compound	symmetry	theory	remark	enthalpy of formation [eV atom⁻¹]
Li2BaSrB6S12	P1	GGA-PBEsol	doubtful: it includes the strain energy of another functional's geometry	-0.91